formula; symmetry; case; theory; remark; result
AlZnCa; -; (100)-oriented film, approximately 9 Å thick, indexed in the ordered unit cell, with Ga on the outermost Al sites; DFT (PBEsol); -; electron work function 3.67 eV
MgBa5 (110) surface; P4/mmm; slab thickness = 12.3 Å; r2SCAN meta-GGA; -; electron work function 2.35 eV
PtZrHfTe6; P3m1; neutral Te monovacancy (site 4 of 6), 36-atom host supercell, chemical potentials taken from the elemental phases; r2SCAN meta-GGA; doubtful: it includes the strain energy of another functional's geometry; defect formation enthalpy ΔH_f 1.59 eV
Zn4HgTe5; I-4m2; -; HSE06 hybrid DFT; -; formation energy per atom -0.54 eV atom⁻¹
Ti2NbRh3; P4/mmm; -; r2SCAN+SOC; -; calculated VBM–CBM gap 0.00 eV
GaPt3O8; R-3m; neutral native Ga interstitial, 24-atom host supercell, chemical potentials taken from the elemental phases; rVV10; -; defect formation enthalpy ΔH_f -2.28 eV
PtTmP; P-6m2; -; HSE06 hybrid DFT; -; calculated VBM–CBM gap 0.00 eV
MoSi2-type Ti2Pd; I4/mmm; Lu substituting for Ti, 1 in 18; r2SCAN meta-GGA; -; electronic density of states near the Fermi level (within about 0.4 eV) 0.714 states/eV per atom
beta-CuCNS; R3m; I-on-S substitution, 1/8 substitution; r2SCAN meta-GGA; -; calculated HOMO-LUMO gap 0.784 eV
CaBa2SeO6 (110) surface; Fm-3m; slab thickness = 11.5 Å; HSE06 hybrid DFT; -; E_vac − E_VBM 5.93 eV
AlTl2F5; Cmcm; Pb-on-Tl substitution, 1/8 substitution; r2SCAN meta-GGA; -; "cell spin magnetic moment 1 μB; maximum atom-resolved spin moment 0.175 μB"
LaPdAuGe2; -; (100) film, about 9 Å thick (on the ordered crystal's own axes), with Cu for the outermost Au; r2SCAN meta-GGA; -; electron work function 3.98 eV